Compound; Symmetry; System; Theory; Remark; Result
OH-functionalized amorphous SiO2 (4.1 groups/nm²); -; "reaction O-H* + O-Y(OH)2* → (O)2Y(OH)* + H2O (condensation; following O-H* + YCp3 → O-Y(C5H5)2* + CpH and then O-Y(C5H5)2* + H2O → O-Y(C5H5)(OH)* + CpH and then O-Y(C5H5)(OH)* + H2O → O-Y(OH)2* + CpH; the grafted Y is bonded to two O and one OH of the surface), 1.45 nm² supercell"; r²SCAN+rVV10; "a surface group had already gained or lost an atom, unlike in the equation; one patch of a glass that a learned potential made; the starting fragment isn't quite the equation's"; "ε_HOMO of the starting slab relative to the vacuum level -7.12 eV; pre-reaction slab LUMO (vs. vacuum) -1.94 eV; change in the slab's outward dipole per supercell on going from the initial surface to the saddle point 0.63 e Å"
isolated Co atom on a WSe2 monolayer under 1.5% in-plane biaxial tensile strain; -; -; r²SCAN+rVV10; -; "nearest-neighbor Se distance at the saddle point of the minimum-barrier hop 2.16 Å; adatom height at the transition state of the easiest hop, relative to the clean surface's outermost atom 1.02 Å; q_Bader(TS), lowest-barrier hop 0.41 e; magnitude of the adatom's Hirshfeld spin moment at the transition state of the lowest-barrier hop 1.38 μ_B"
4H-SiC; P63mc; vacancy of Si next to interstitial F, on the hexagonal site of Si, net spin 1 μB at charge 0 and 2 μB at charge -1; HISS; "the spin is unsure; may be a broken-symmetry spin state; such barriers missed their lab check, and real ones can be far lower"; "classical hole-capture energy barrier from the crossing of the configuration-coordinate curves, initial charge -1 1.84 eV; Marcus-theory energy barrier to hole capture, initial charge -1 1.91 eV"
CH3OH* dissociation to CH2OH* + H* on PF3/Rh(111) with 3.0 PF3 species/nm²; -; surface cell area 1.01 nm²; r²SCAN+rVV10//rev-vdW-DF2; "the same calculation in rev-vdW-DF2 missed its lab check on clean surfaces' barriers; the slab's lower magnetic state isn't used"; "reaction barrier measured from the adsorbed reactant 0.64 eV; activation energy of the reverse reaction from the separately adsorbed products 0.84 eV; transition-state destabilisation relative to the clean surface, both energies referenced to the gas (positive = less stable) -0.13 eV"
gas-phase abstraction Hf(N(CH3)2)3Cp + OH → Hf(CH3NCH2)(N(CH3)2)2Cp + H2O; -; -; PW6B95-D3(BJ)//ωB97X-D3(BJ); the same calculation in ωB97M-V missed its lab check on transition metals' reaction enthalpies; enthalpy of reaction at 298 K -127.7 kJ/mol
antipolar orthorhombic Pbca Hf0.5Zr0.5O2 with cation fractions of 12.5% aluminum and 6.25% molybdenum; -; cell and ions relaxed to zero stress, single Hf13Zr13Al4Mo2O64 SQS cell; r²SCAN; not checked against measurements; "shortest lattice parameter of the pseudocubic cell 4.985 Å; bpc (apc ≤ bpc ≤ cpc) 5.036 Å; longest pseudocubic axis 5.200 Å"
HfO2:Y (monoclinic P21/c, Y = 12.5% of cations, compensating V_O = 3.12% of O sites, adjacent cation planes ⊥ polar-phase b filled sequentially with Y); -; fully relaxed Hf28Y4O62 supercell; r²SCAN+rVV10; not checked against measurements; energy difference from the polar Pca2_1 phase, E − E(Pca2_1) -10.5 meV per formula unit
amorphous InZnO_x (In/Zn = 5/1); -; "O atom (bonded to 3 In; to 4 In without the defect; 3.73 Å from the defect) at interstitial H (charge -1; as a hydroxyl; nearest metals In at 2.7 Å, In at 2.7 Å, In at 2.9 Å, In at 3.3 Å and In at 3.3 Å)"; HSE06 on r²SCAN geometries; "such values missed their lab check; a learned potential made the glass; metals trap two of the electrons, and in HSE06 such forms are almost never as stable as charge +1; includes a lasting rearrangement of the glass"; ¹⁷O NMR quadrupolar coupling parameter C_Q 4.89 MHz